Relaxed structures from a DFT study of a Si vacancy near the interface of SiO2 on Si0.75Ge0.25(110) strained to Si

They can include metastable forms and reference structures, such as a clean host or a free molecule. Learned potentials proposed many of the starting structures, and made any amorphous part.

A periodic cell (Ge48H12O146Si255, charge -2), relaxed in HSE06:
461
Lattice="10.8886 11.5491 0 -10.8886 11.5491 0 -0.1192 0.8476 31.2664" pbc="T T T"
Si 1.509 4.1 0.567
Si -2.922 6.085 0.649
Si 1.514 15.644 0.569
Si 2.867 6.042 0.689
Si 1.469 7.904 0.679
Si -8.158 9.885 0.744
Si 2.736 9.883 0.749
Si -9.39 11.874 0.663
Si 1.502 11.871 0.658
Si -2.951 13.723 0.667
Si 7.938 13.718 0.67
Si -2.922 17.632 0.653
Si 2.864 17.59 0.696
Si 1.469 19.454 0.682
Si -2.826 9.947 0.823
Si 8.065 9.94 0.829
Si -7.989 13.758 0.806
Si 2.906 13.753 0.805
Si -4.18 8.041 0.86
Si 6.708 8.037 0.867
Si -4.261 11.781 0.879
Si 6.631 11.775 0.882
Si -4.207 15.691 0.87
Si 6.687 15.691 0.864
Si 0.001 0.306 2.538
Si -1.392 2.207 2.488
Si 0.016 4.125 2.474
Si -1.395 6.028 2.48
Si 0.003 11.856 2.529
Si -1.39 13.757 2.482
Si 0.021 15.675 2.472
Si -1.393 17.575 2.481
Ge 0.014 7.956 2.59
Si -1.352 9.93 2.63
Ge 0.014 19.504 2.592
Si -1.35 21.479 2.64
Si 4.022 6.051 2.724
Si -6.898 9.913 2.726
Si 3.997 9.907 2.733
Si 4.029 17.598 2.73
Ge -5.495 7.999 2.814
Ge 5.398 7.993 2.822
Si -5.546 11.809 2.804
Si 5.358 11.8 2.816
Si -6.853 13.734 2.822
Si 4.055 13.729 2.813
Ge -5.49 15.678 2.844
Ge 5.407 15.675 2.838
Si 1.277 4.167 4.506
Si -2.686 6.045 4.509
Si -2.73 13.755 4.482
Si 8.178 13.752 4.504
Si 1.289 15.71 4.503
Si -2.684 17.597 4.508
Si 2.664 6.044 4.612
Si 1.296 7.94 4.629
Ge -2.707 9.916 4.613
Ge 8.191 9.905 4.627
Si -9.675 11.812 4.586
Si 1.24 11.812 4.56
Si -4.106 11.851 4.632
Si 2.667 17.6 4.618
Si 1.301 19.499 4.632
Si -4.059 7.949 4.688
Si 6.831 7.948 4.699
Ge -8.246 9.909 4.663
Ge 2.65 9.897 4.672
Si 6.798 11.845 4.65
Ge -8.294 13.748 4.681
Ge 2.613 13.746 4.664
Si -4.034 15.689 4.692
Si 6.863 15.681 4.682
Ge -1.392 2.193 6.521
Si -1.388 6.087 6.473
Si 4.044 6.053 6.524
Si -0.037 11.793 6.521
Ge -1.42 13.718 6.491
Ge -0.019 15.703 6.505
Si -1.384 17.645 6.474
Si 4.086 17.594 6.514
Si -0.068 0.224 6.561
Ge 0.038 4.188 6.556
Si 5.435 7.94 6.587
Si -5.454 7.977 6.583
Si -0.035 7.98 6.562
Si -6.799 9.91 6.581
Si -1.377 9.891 6.587
Si 4.088 9.876 6.6
Si -5.431 11.823 6.575
Si 5.46 11.789 6.585
Ge 4.083 13.747 6.607
Ge -6.807 13.78 6.613
Si -5.42 15.724 6.585
Si 5.471 15.69 6.571
Si -0.028 19.537 6.565
Si -1.432 21.406 6.649
Ge -2.762 6.052 8.433
Ge -2.783 17.608 8.405
Si 1.472 4.262 8.521
Si -4.133 8.004 8.53
Si 1.355 7.968 8.456
Si -8.147 9.902 8.514
Si -2.744 9.902 8.503
Si 2.72 9.858 8.525
Si -4.091 11.823 8.498
Ge 1.354 11.814 8.475
Si 6.786 11.764 8.519
Ge -9.528 11.86 8.494
Si -2.768 13.746 8.471
Si 8.125 13.711 8.49
Si 2.7 13.768 8.541
Si -4.118 15.649 8.529
Si 6.78 15.632 8.503
Si 1.341 15.662 8.49
Ge 2.715 17.613 8.479
Si 1.342 19.567 8.487
Si 8.02 9.766 8.554
Si -8.169 13.842 8.565
Ge 2.975 6.211 8.679
Si 6.54 7.841 8.665
Si -1.36 2.217 10.385
Si 0.057 4.124 10.395
Ge -1.316 6.075 10.392
Si 0.049 8.033 10.424
Si -1.362 9.897 10.408
Ge 5.358 11.637 10.444
Si -0.034 11.826 10.435
Si 10.83 11.81 10.433
Ge -5.491 11.924 10.44
Si -1.397 13.739 10.39
Si -0.02 15.645 10.407
Ge -1.367 17.615 10.394
Si 4.09 17.628 10.426
Si 0.004 19.571 10.427
Si -1.421 21.428 10.408
Si 4.881 7.224 10.502
Si -5.461 8.006 10.476
Si 4.019 9.571 10.475
Si -6.832 9.919 10.466
Si 4.018 13.661 10.463
Si -6.803 13.963 10.459
Ge 5.404 15.627 10.455
Ge -5.485 16.058 10.461
Ge 2.949 6.268 12.152
Si 1.475 4.263 12.27
Si 6.542 7.839 12.312
Ge 8.038 9.775 12.327
Si 1.355 11.809 12.348
Si -9.525 11.851 12.321
Si -2.752 13.748 12.316
Si 8.137 13.719 12.287
Si -8.185 13.809 12.349
Si 1.326 15.659 12.337
Ge 2.676 17.63 12.34
Ge -2.748 6.046 12.363
Si -4.135 7.991 12.423
Si 1.322 8.017 12.416
Si -8.175 9.933 12.399
Ge -2.725 9.905 12.373
Si 2.697 9.9 12.4
Si -4.105 11.846 12.388
Si 6.77 11.793 12.37
Si 2.678 13.739 12.382
Si -4.1 15.639 12.374
Si 6.791 15.626 12.394
Ge -2.763 17.6 12.398
Si 1.315 19.595 12.387
Ge -1.315 2.256 14.184
Si 0.09 4.209 14.204
Ge -1.353 13.768 14.237
Si -1.346 6.068 14.285
Ge 4.082 6.084 14.322
Si -0.029 7.986 14.338
Si -5.468 11.845 14.304
Ge 0.026 11.782 14.335
Si 5.425 11.814 14.3
Si -6.824 13.746 14.269
Si 4.066 13.714 14.282
Si -5.457 15.648 14.295
Si 5.43 15.617 14.307
Si 0.018 15.709 14.284
Si -1.341 17.625 14.294
Ge 4.11 17.618 14.314
Si -0.021 19.541 14.333
Si -1.45 21.385 14.304
Ge -0.004 23.318 14.286
Si -5.458 8.044 14.377
Si 5.445 8.016 14.396
Si -6.848 9.935 14.368
Si -1.4 9.869 14.365
Si 4.043 9.901 14.364
Si 1.461 4.107 16.117
Si 1.471 15.649 16.136
Ge -2.802 6.06 16.174
Si -2.813 9.921 16.245
Si 8.095 9.915 16.236
Si -4.13 11.84 16.235
Si 6.787 11.842 16.215
Si -8.115 13.721 16.215
Si 2.79 13.718 16.238
Ge 8.242 13.765 16.214
Si -4.144 15.648 16.227
Si 6.757 15.641 16.233
Ge -2.804 17.615 16.179
Si 2.735 17.59 16.25
Si 2.732 6.036 16.264
Ge 1.307 7.973 16.347
Si -9.544 11.848 16.285
Si 1.371 11.845 16.317
Ge -2.679 13.756 16.253
Ge 1.313 19.531 16.34
Si -4.192 8.026 16.372
Si 6.704 8.034 16.385
Si -8.176 9.935 16.35
Si 2.723 9.921 16.352
Si 0.2 4.204 18.036
Si -1.365 5.943 18.033
Si -1.365 17.487 18.032
Si -1.205 2.337 18.144
Si 0.202 15.751 18.05
Si -1.465 21.535 18.144
Si 4.047 5.988 18.193
Si -0.232 7.985 18.23
Si -1.48 9.986 18.153
Si -5.438 11.806 18.186
Si -0.02 11.818 18.235
Si 5.478 11.8 18.172
Si -6.775 13.738 18.166
Si 4.136 13.728 18.178
Si -1.207 13.881 18.158
Si -5.431 15.658 18.191
Si 5.464 15.653 18.197
Si 4.052 17.532 18.181
Si -0.226 19.529 18.224
Si -0.019 23.373 18.224
Si -5.604 7.952 18.346
Si 5.295 7.949 18.355
Si -6.889 9.986 18.353
Si 4.014 9.984 18.351
O -2.271 5.498 19.344
H -7.689 13.733 19.347
O -2.268 17.045 19.348
O 1.068 4.352 19.45
H 3.225 13.717 19.36
O -2.224 14.299 19.39
O 8.645 14.298 19.361
O -2.357 10.14 19.549
O 8.544 10.13 19.541
O -4.471 11.737 19.523
O 6.436 11.729 19.515
O 1.051 15.899 19.475
O 3.156 5.959 19.58
O -10.017 11.611 19.596
O 0.858 11.592 19.612
O -4.484 15.638 19.551
O 6.403 15.652 19.562
O 3.143 17.498 19.553
O -7.755 10.289 19.74
O 3.15 10.316 19.735
O -4.803 7.692 19.788
O 6.089 7.682 19.8
Si -2.91 4.121 19.906
Si -2.913 15.67 19.91
Si 1.928 5.338 20.407
Si -3.47 10.878 20.445
Si 7.435 10.87 20.439
Si 1.926 16.892 20.409
Si 0.298 7.934 20.5
Si 0.292 19.485 20.495
Si -9.113 10.668 20.55
Si 1.789 10.663 20.553
O 1.033 6.558 20.971
O 1.117 9.255 20.962
O 1.05 18.124 20.974
O 1.075 20.826 20.965
H -1.003 7.976 21.193
H -1.017 19.502 21.174
Si -4.776 8.205 21.312
Si 6.119 8.204 21.319
O -4.232 9.725 21.29
O 6.674 9.721 21.289
O -2.616 4.118 21.472
O -2.825 11.91 21.509
O 8.079 11.904 21.503
O -2.641 15.681 21.481
O 2.477 4.51 21.672
O 2.489 16.075 21.676
O -8.938 11.473 21.935
O 1.955 11.466 21.94
O -6.249 8.232 22.001
O 4.646 8.246 22.009
O -3.898 7.231 22.288
O -3.899 18.779 22.3
O -7.813 13.656 22.589
O 3.065 13.66 22.579
O -5.955 15.524 22.573
O 4.938 15.517 22.567
Si -7.55 15.241 22.733
Si 3.341 15.242 22.731
Si -2.173 4.598 22.924
Si -2.182 16.148 22.931
O -1.713 6.156 22.999
Si -3.203 12.383 23.003
Si 7.696 12.381 22.995
O -4.295 13.562 23.022
O 6.6 13.558 23.009
O -1.712 17.704 23.009
Si -8.822 12.528 23.147
Si 2.063 12.529 23.145
O -0.949 15.259 23.446
O -0.939 3.716 23.451
Si -2.786 7.275 23.481
Si -2.783 18.825 23.489
O 0.691 1.685 23.635
Si -6.432 8.345 23.604
Si 4.464 8.354 23.611
O 0.684 13.23 23.63
Si -4.82 14.968 23.598
Si 6.075 14.962 23.589
O -2.464 8.866 23.659
O -2.456 20.415 23.665
O -3.535 4.382 23.796
O -3.88 11.157 23.774
O 7.02 11.158 23.771
O -1.874 12.818 23.784
O 9.022 12.823 23.777
O -3.539 15.934 23.81
O -7.661 9.3 23.977
O 3.237 9.311 23.986
Si -0.691 2.291 24.178
O 4.107 6.887 24.217
Si -0.697 13.837 24.177
O 4.106 18.428 24.214
O 2.926 4.061 24.265
O -5.054 8.912 24.251
O 5.842 8.916 24.261
O 2.934 15.606 24.266
Si -3.653 9.711 24.405
Si 7.245 9.715 24.41
O -8.219 11.782 24.456
O 2.67 11.793 24.458
H 0.415 9.186 24.819
O 0.81 10.057 24.842
H 0.405 20.73 24.826
O 0.805 21.599 24.842
O -3.047 6.85 25.045
Si -8.489 10.27 24.971
Si 2.403 10.281 24.975
O -5.559 14.832 25.042
O 5.34 14.826 25.035
O -3.044 18.402 25.054
Si -7.005 15.359 25.554
Si 3.896 15.353 25.552
Si 3.601 6.713 25.748
Si 3.608 18.255 25.749
O -0.779 2.542 25.785
O -0.779 14.092 25.784
O 2 6.97 25.862
O 2.007 18.512 25.87
O -3.282 9.936 25.96
O 7.618 9.945 25.963
O -0.597 7.153 26.143
O -0.59 18.702 26.145
O -1.824 4.885 26.343
O 3.995 5.246 26.3
Si -2.079 6.479 26.293
O -1.818 16.436 26.347
O 4.008 16.789 26.298
Si -2.073 18.03 26.298
O -7.994 10.032 26.5
O 2.895 10.045 26.505
H -4.218 12.263 26.473
H 6.68 12.268 26.484
O -7.638 14.249 26.522
O 3.265 14.244 26.522
O -6.513 7.846 26.582
O 4.365 7.851 26.586
Si 0.807 7.048 26.948
Si -1.421 3.448 26.964
Si -4.102 10.9 26.988
Si 6.792 10.901 26.992
Si -1.419 14.996 26.964
Si 0.812 18.595 26.953
O -5.555 10.266 27.195
O 5.339 10.267 27.186
Si -6.798 9.274 27.286
Si 4.091 9.283 27.287
O -2.759 7.041 27.641
O -2.749 18.594 27.647
O -2.744 14.361 27.655
O 8.146 14.359 27.657
O -9.496 12.869 27.83
O 1.399 12.868 27.823
O 0.892 5.785 27.919
O 1.007 8.327 27.897
O 0.892 17.332 27.924
O 1.011 19.874 27.901
Si -8.226 13.85 27.96
Si 2.671 13.846 27.958
O -0.39 3.608 28.201
O -0.387 15.152 28.202
O -3.377 10.905 28.427
O 7.509 10.898 28.436
O -0.995 12.044 28.581
O 9.889 12.04 28.587
O 2.189 3.652 28.717
O -1.19 9.45 28.741
O 2.194 15.199 28.711
O -1.188 20.995 28.744
Si 0.806 4.478 28.838
O -7.017 8.887 28.843
O 3.877 8.9 28.846
O -7.12 13.069 28.846
O 3.773 13.064 28.846
Si 0.81 16.021 28.838
O -3.493 4.963 28.94
O -3.498 16.516 28.933
Si -3.461 6.559 29.01
Si -10.327 12.133 28.999
Si 0.566 12.134 28.993
Si -3.421 14.921 29.02
Si 7.472 14.917 29.024
Si -3.46 18.111 29.01
O -4.97 7.144 29.092
Si 0.372 9.199 29.081
O 1.134 10.626 29.143
Si -1.941 10.835 29.111
Si 8.947 10.829 29.118
O -4.944 14.413 29.107
O 5.951 14.407 29.112
O -4.967 18.702 29.088
Si 0.374 20.746 29.084
O 1.133 22.174 29.148
Si -6.12 7.993 29.862
Si 4.77 7.997 29.86
Si -6.078 13.638 29.942
Si 4.814 13.634 29.944
O -2.578 6.994 30.306
O -2.572 14.489 30.338
O 8.322 14.484 30.342
O -2.578 18.538 30.309
O 0.563 4.861 30.386
O -10.207 12.878 30.428
O 0.691 12.88 30.421
O 0.57 16.402 30.388
O 0.502 8.529 30.538
O 0.503 20.075 30.541
O 3.772 6.996 30.649
O -2.054 10.927 30.709
O 8.84 10.917 30.717
O 3.778 18.545 30.664
O -5.365 12.479 30.805
O 5.522 12.475 30.813
O -5.367 9 30.869
O 5.521 8.996 30.876
H -7.332 10.756 30.872
H 3.559 10.754 30.873
O -6.9 14.61 30.934
O 3.99 14.61 30.93
H -5.29 16.579 31.01
H 5.596 16.575 31.011

A periodic cell (Ge48H12O146Si255, charge -3, net moment 1 μB), relaxed in HSE06:
461
Lattice="10.8886 11.5491 0 -10.8886 11.5491 0 -0.1192 0.8476 31.2664" pbc="T T T"
Si 1.506 4.099 0.568
Si 1.508 15.642 0.573
Si 2.866 6.039 0.694
Si -2.925 6.081 0.653
Si 1.463 7.898 0.685
Si -8.164 9.882 0.749
Si -9.397 11.871 0.666
Si 1.497 11.866 0.664
Si -2.955 13.719 0.67
Si 7.934 13.714 0.671
Si -2.925 17.627 0.66
Si 2.859 17.589 0.7
Si 1.462 19.451 0.688
Si -2.828 9.943 0.827
Si 2.729 9.877 0.752
Si 8.059 9.934 0.835
Si 2.9 13.749 0.808
Si -7.993 13.755 0.807
Si -4.183 8.037 0.863
Si 6.703 8.03 0.879
Si -4.265 11.776 0.878
Si 6.625 11.771 0.883
Si -4.21 15.687 0.875
Si 6.683 15.687 0.867
Si -0.006 0.3 2.539
Si -1.396 2.203 2.486
Si 0.015 4.121 2.473
Si -1.397 6.023 2.482
Si -0.002 11.851 2.534
Si -1.396 13.752 2.487
Si 0.013 15.671 2.477
Si -1.403 17.571 2.492
Ge 0.014 7.95 2.599
Si -1.354 9.924 2.634
Ge 0.006 19.499 2.598
Si -1.361 21.473 2.647
Si 4.014 6.043 2.734
Si -6.902 9.908 2.73
Si 3.988 9.896 2.736
Si 4.024 17.595 2.732
Ge -5.499 7.995 2.816
Ge 5.392 7.984 2.834
Si -5.549 11.804 2.805
Si 5.343 11.79 2.812
Si -6.853 13.732 2.818
Si 4.047 13.726 2.816
Ge -5.491 15.675 2.85
Ge 5.401 15.672 2.84
Si 1.276 4.165 4.504
Si -2.687 6.042 4.513
Si -2.734 13.75 4.49
Si 8.157 13.736 4.491
Si 1.279 15.708 4.511
Si -2.696 17.589 4.521
Si 2.674 6.037 4.637
Si 1.297 7.928 4.64
Ge -2.708 9.912 4.618
Ge 8.174 9.892 4.634
Si -9.668 11.816 4.577
Si -4.11 11.845 4.635
Si 1.237 11.806 4.566
Si 6.781 11.833 4.643
Si 2.661 17.595 4.621
Si 1.293 19.492 4.638
Si -4.061 7.945 4.688
Si 6.809 7.934 4.725
Ge -8.251 9.904 4.667
Ge 2.646 9.889 4.678
Ge -8.288 13.749 4.679
Ge 2.605 13.743 4.669
Si -4.044 15.68 4.705
Si 6.861 15.677 4.682
Si -0.058 0.228 6.546
Ge -1.415 2.175 6.498
Ge 0.003 4.154 6.529
Si -1.381 6.085 6.471
Si -0.038 11.785 6.529
Ge -1.427 13.708 6.503
Ge -0.034 15.699 6.512
Si -1.411 17.637 6.496
Si 4.083 17.59 6.515
Si 4.007 6.027 6.592
Si 5.407 7.922 6.62
Si -5.456 7.973 6.584
Si -0.017 7.974 6.583
Si -6.8 9.905 6.583
Si -1.37 9.877 6.589
Si 4.084 9.871 6.608
Si -5.435 11.82 6.577
Si 5.453 11.786 6.585
Ge 4.08 13.745 6.61
Ge -6.812 13.776 6.621
Si -5.425 15.722 6.602
Si 5.469 15.688 6.572
Si -0.042 19.524 6.57
Si -1.41 21.42 6.63
Ge -2.755 6.058 8.431
Ge -2.816 17.589 8.434
Si 1.418 4.218 8.474
Si 1.389 7.9 8.472
Si -4.131 8.005 8.529
Si 2.724 9.826 8.533
Si 8.07 9.82 8.537
Si -8.153 9.887 8.512
Si -2.741 9.903 8.501
Ge -9.526 11.849 8.483
Si -4.091 11.819 8.499
Ge 1.359 11.79 8.483
Si 6.792 11.79 8.512
Si 8.127 13.722 8.481
Si -2.786 13.76 8.475
Si 2.694 13.76 8.543
Si 6.784 15.643 8.5
Si 1.334 15.653 8.491
Ge 2.711 17.603 8.479
Si 1.337 19.556 8.485
Si 6.617 7.924 8.647
Si -8.181 13.822 8.567
Si -4.174 15.636 8.579
Ge 2.954 6.073 8.787
Si -1.366 2.216 10.385
Si 0.051 4.106 10.386
Ge -1.304 6.071 10.389
Si 0.06 8.032 10.421
Si -1.358 9.89 10.405
Ge 5.38 11.741 10.448
Si -0.039 11.825 10.437
Ge -5.502 11.877 10.436
Si -1.406 13.737 10.39
Si -6.791 13.898 10.45
Si -0.025 15.642 10.408
Ge -5.656 16.064 10.447
Ge -1.369 17.616 10.399
Si 4.088 17.636 10.426
Si 0.005 19.57 10.429
Si -1.393 21.448 10.41
Si -0.042 23.37 10.431
Si -5.459 7.998 10.475
Si 4.05 9.733 10.487
Si -6.836 9.888 10.465
Si 4.019 13.717 10.465
Ge 5.412 15.657 10.455
Si 5.164 7.641 10.569
Ge 2.999 6.216 11.984
Si 1.47 4.254 12.264
Si 1.355 11.807 12.349
Si -9.516 11.852 12.327
Si 8.147 13.74 12.296
Si -8.183 13.8 12.336
Si -2.771 13.773 12.309
Si -4.16 15.64 12.312
Si 1.322 15.659 12.339
Ge 2.675 17.629 12.34
Ge -2.736 6.058 12.362
Si -4.129 7.998 12.422
Si 1.362 7.973 12.391
Si 6.671 7.953 12.39
Si -8.176 9.927 12.399
Ge -2.72 9.914 12.372
Si 2.694 9.895 12.406
Ge 8.123 9.857 12.367
Si 6.784 11.828 12.384
Si -4.105 11.851 12.379
Si 2.676 13.742 12.384
Si 6.799 15.644 12.395
Ge -2.784 17.586 12.387
Si 1.314 19.593 12.391
Ge -1.309 2.263 14.197
Si 0.096 4.204 14.197
Ge 4.065 6.086 14.238
Ge -1.363 13.77 14.227
Si -1.327 6.075 14.279
Si -0.003 7.991 14.311
Ge 0.023 11.789 14.334
Si 5.426 11.823 14.305
Si -5.466 11.853 14.298
Si 4.068 13.722 14.282
Si -6.821 13.755 14.258
Si 5.433 15.625 14.304
Si -5.455 15.66 14.274
Si 0.011 15.712 14.283
Si -1.356 17.623 14.284
Ge 4.112 17.624 14.313
Si -0.026 19.538 14.333
Si -1.404 21.42 14.342
Ge 0.027 23.341 14.306
Si -5.454 8.048 14.375
Si 5.435 8.018 14.397
Si -6.843 9.94 14.365
Si -1.388 9.865 14.359
Si 4.045 9.911 14.365
Si 1.477 4.122 16.107
Si 1.471 15.654 16.131
Si 2.76 6.047 16.225
Ge -2.79 6.066 16.165
Si -2.805 9.923 16.239
Si 8.095 9.919 16.241
Si -4.126 11.841 16.229
Si 6.785 11.844 16.222
Si -8.096 13.736 16.215
Si 2.79 13.723 16.237
Ge -2.681 13.762 16.249
Ge 8.241 13.764 16.217
Si 6.765 15.648 16.226
Si -4.149 15.651 16.213
Ge -2.807 17.616 16.179
Si 2.738 17.592 16.249
Ge 1.318 7.973 16.331
Si -8.171 9.938 16.347
Si -9.519 11.867 16.297
Si 1.372 11.851 16.315
Ge 1.316 19.533 16.336
Si -4.184 8.029 16.369
Si 6.702 8.036 16.382
Si 2.724 9.927 16.352
Si 0.21 4.211 18.023
Si -1.357 5.948 18.027
Si 0.203 15.754 18.045
Si -1.363 17.493 18.029
Si -1.197 2.344 18.137
Si -1.474 9.988 18.147
Si -1.461 21.543 18.145
Si 4.048 5.992 18.172
Si -0.221 7.989 18.217
Si -5.432 11.81 18.181
Si -0.019 11.824 18.233
Si 5.475 11.801 18.175
Si -6.763 13.746 18.167
Si 4.14 13.735 18.175
Si -1.207 13.886 18.153
Si -5.425 15.667 18.183
Si 5.472 15.658 18.188
Si 4.057 17.533 18.178
Si -0.222 19.534 18.219
Si -0.011 23.38 18.222
Si -5.6 7.954 18.341
Si -6.885 9.989 18.349
Si 5.296 7.952 18.35
Si 4.012 9.986 18.351
O -2.258 5.504 19.345
H -7.676 13.739 19.349
O 1.064 4.352 19.448
H 3.233 13.732 19.361
O -2.217 14.307 19.393
O 8.665 14.305 19.367
O -2.253 17.053 19.355
O -2.349 10.139 19.549
O 8.555 10.138 19.548
O -4.467 11.734 19.523
O 6.436 11.729 19.519
O -4.477 15.653 19.545
O 1.052 15.902 19.472
O 3.151 5.963 19.559
O -10.019 11.616 19.603
O 0.856 11.598 19.615
O 6.414 15.654 19.553
O 3.153 17.493 19.555
O -7.755 10.29 19.738
O 3.147 10.314 19.739
O -4.802 7.692 19.788
O 6.09 7.684 19.8
Si -2.9 4.127 19.9
Si -2.908 15.679 19.907
Si 1.93 5.342 20.393
Si -3.464 10.876 20.441
Si 7.438 10.872 20.44
Si 1.929 16.893 20.404
Si 0.299 7.934 20.487
Si -9.112 10.669 20.548
Si 0.296 19.487 20.489
Si 1.784 10.663 20.552
O 1.039 6.561 20.966
O 1.108 9.258 20.964
O 1.057 18.128 20.97
O 1.077 20.827 20.966
H -1.004 7.968 21.179
H -1.012 19.5 21.172
Si -4.773 8.205 21.31
Si 6.122 8.205 21.316
O -4.223 9.723 21.291
O 6.681 9.721 21.292
O -2.622 4.124 21.472
O -2.823 11.909 21.509
O 8.077 11.908 21.507
O -2.651 15.686 21.482
O 2.485 4.517 21.661
O 2.485 16.075 21.676
O -8.933 11.47 21.937
O 1.952 11.463 21.943
O -6.246 8.236 22.002
O 4.651 8.248 22.011
O -3.901 7.23 22.29
O -3.896 18.78 22.301
O -7.818 13.66 22.587
O 3.061 13.66 22.581
O -5.954 15.523 22.571
O 4.935 15.517 22.569
Si -7.551 15.245 22.725
Si 3.338 15.242 22.73
Si -2.176 4.598 22.922
Si -2.186 16.146 22.93
O -1.714 6.155 23.004
Si -3.204 12.381 23.002
Si 7.692 12.381 22.999
O -4.297 13.559 23.025
O 6.593 13.554 23.017
O -1.712 17.701 23.015
Si -8.824 12.529 23.145
Si 2.06 12.528 23.146
O -0.941 3.715 23.448
O -0.952 15.255 23.442
Si -2.788 7.274 23.482
Si -2.783 18.824 23.491
O 0.688 1.682 23.634
Si -6.431 8.347 23.604
Si 4.468 8.354 23.612
O 0.681 13.228 23.633
Si -4.822 14.966 23.598
Si 6.071 14.962 23.591
O -2.464 8.865 23.661
O -2.452 20.413 23.668
O -3.535 4.378 23.797
O -3.882 11.155 23.774
O 7.02 11.155 23.775
O -1.877 12.814 23.787
O 9.017 12.825 23.782
O -3.54 15.93 23.815
O -7.66 9.302 23.979
O 3.244 9.315 23.989
Si -0.693 2.292 24.178
O 4.106 6.888 24.217
Si -0.701 13.835 24.178
O 4.103 18.43 24.213
O 2.923 4.066 24.258
O -5.054 8.911 24.256
O 5.848 8.912 24.265
O 2.93 15.606 24.265
Si -3.653 9.71 24.406
Si 7.249 9.712 24.412
O -8.219 11.786 24.456
O 2.668 11.794 24.461
H 0.427 9.176 24.792
O 0.813 10.049 24.841
H 0.406 20.733 24.818
O 0.806 21.601 24.842
O -3.051 6.85 25.046
Si -8.488 10.274 24.971
Si 2.405 10.281 24.977
O -5.565 14.832 25.041
O 5.336 14.829 25.038
O -3.047 18.402 25.056
Si -7.012 15.359 25.549
Si 3.89 15.354 25.552
Si 3.596 6.714 25.747
Si 3.604 18.256 25.747
O -0.779 2.545 25.785
O -0.783 14.093 25.784
O 1.995 6.974 25.857
O 2.002 18.513 25.867
O -3.28 9.937 25.96
O 7.624 9.943 25.965
O -0.602 7.152 26.145
O -0.594 18.702 26.147
O -1.829 4.885 26.344
O 3.987 5.245 26.297
Si -2.084 6.479 26.295
O -1.822 16.436 26.349
O 4.002 16.79 26.298
Si -2.077 18.03 26.301
O -7.994 10.035 26.5
O 2.893 10.045 26.508
H -4.217 12.262 26.475
H 6.69 12.266 26.489
O -7.648 14.248 26.515
O 3.259 14.244 26.522
O -6.518 7.846 26.582
O 4.36 7.85 26.588
Si 0.804 7.047 26.947
Si -1.425 3.448 26.965
Si -4.102 10.898 26.989
Si 6.795 10.898 26.994
Si -1.424 14.996 26.966
Si 0.809 18.594 26.954
O -5.554 10.264 27.19
O 5.338 10.268 27.171
Si -6.8 9.275 27.286
Si 4.09 9.283 27.288
O -2.764 7.041 27.643
O -2.748 14.36 27.656
O 8.142 14.357 27.655
O -2.753 18.593 27.651
O -9.501 12.865 27.828
O 1.394 12.866 27.824
O 0.892 5.777 27.908
O 1.006 8.32 27.901
O 0.89 17.328 27.921
O 1.01 19.871 27.903
Si -8.23 13.845 27.956
Si 2.666 13.844 27.958
O -0.395 3.607 28.202
O -0.39 15.151 28.203
O -3.379 10.902 28.429
O 7.505 10.887 28.441
O -0.998 12.04 28.583
O 9.884 12.035 28.589
O 2.186 3.648 28.712
O -1.192 9.447 28.74
O 2.191 15.197 28.711
O -1.191 20.99 28.745
Si 0.805 4.476 28.836
O -7.018 8.888 28.843
O 3.883 8.907 28.848
O -7.121 13.065 28.836
O 3.769 13.062 28.844
Si 0.807 16.02 28.84
O -3.499 4.961 28.933
O -3.505 16.515 28.93
Si -3.468 6.557 29.011
Si -10.332 12.13 29
Si 0.563 12.13 28.995
Si -3.427 14.92 29.022
Si 7.465 14.915 29.023
Si -3.464 18.11 29.016
O -4.977 7.141 29.091
Si 0.37 9.195 29.084
O 1.132 10.621 29.141
Si -1.943 10.831 29.114
Si 8.943 10.823 29.124
O -4.949 14.411 29.104
O 5.943 14.407 29.107
O -4.969 18.704 29.091
Si 0.371 20.743 29.087
O 1.13 22.171 29.146
Si -6.124 7.992 29.864
Si 4.767 7.997 29.866
Si -6.083 13.634 29.939
Si 4.809 13.631 29.944
O -2.584 6.99 30.306
O -2.577 14.487 30.338
O 8.313 14.481 30.34
O -2.581 18.534 30.313
O 0.564 4.863 30.381
O -10.209 12.876 30.426
O 0.688 12.875 30.423
O 0.567 16.402 30.388
O 0.496 8.526 30.54
O 0.5 20.072 30.543
O 3.764 6.996 30.646
O -2.056 10.92 30.711
O 8.835 10.911 30.721
O 3.77 18.547 30.664
O -5.368 12.476 30.801
O 5.522 12.472 30.807
O -5.368 8.998 30.868
O 5.516 8.992 30.886
H -7.341 10.751 30.873
H 3.55 10.751 30.876
O -6.91 14.604 30.926
O 3.983 14.604 30.93
H -5.291 16.574 31.013
H 5.595 16.572 31.01
